Computed values

orthorhombic SrScAgTe3 (Cmcm) was studied in HSE06 (remark: doubtful: it includes the strain energy of another functional's geometry), where its formation energy equals -1.28 eV/atom.

Within HSE06, hexagonal Ti2HfC (P63/mmc) is found to have a formation energy of -0.53 eV/atom.

trigonal Sn2S3Te (P3m1) was studied in LDA, where its formation energy equals -0.37 eV/atom.

Re3SSe5 (Cm) was studied in r2SCAN-L (remark: doubtful: it includes the strain energy of another functional's geometry), where its formation energy equals -0.25 eV/atom.